1. ordered TlCl$_{0.5}$I$_{0.5}$ (space group Amm2, #38), uniaxially strained by -4.5% along [100]: GLLB-SC computed band gap 2.79 eV
2. O10 Ti5 V1 (space group Amm2, #38): PBEsol density of states within about 0.4 eV of the Fermi level 0.585 states/eV per atom, spin polarisation near the Fermi level 51.55 %
3. B20 MnSi (space group P213), +1.6% uniaxial strain along [111], other dimensions held: PBEsol magnetic moment 0.47 μB/atom [experiment: unstrained MnSi (P213): saturation moment per atom = 0.2 μB (below Curie temperature)]
4. O5 Si1 W1 (space group I4mm, #107): LDA volume 14.4 Å³/atom